DFT results

## half-Heusler LiMgSb (space group F-43m)
r2SCAN results
ρ: 3.48 g/cm³
energy above the lowest-energy combination of other phases: -85 meV per atom
E$_{coh}$ per atom: 2.64 eV/atom

## Sm$_5$Ga$_2$Bi (space group No. 140)
r2SCAN results
E$_{form}$: -0.7 eV/atom